Task: estimate the DFT-PBE result for GaAlS3 in Imma (remark: doubtful: it includes the strain energy of another functional's geometry).
Answer: enthalpy of formation -0.63 eV atom⁻¹